Calculated properties

## P substituting for Sc at the coincidence interface of Al3Sc(111) with Ta-terminated WC-type TaN(0001), most stable site, one solute atom per 0.87 nm², matched at 1:4 surface cells, rotated by 0°, TaN strained by -1.6% and -1.6%
r²SCAN results
remark: an idealized interface, with no sites tried inside the TaN
shortest P-Ta distance from the solute: 2.56 Å
shortest P-Al distance from the solute: 2.87 Å
shortest P-N distance from the solute: 3.39 Å
Voronoi cell volume of the P solute: 16.3 Å³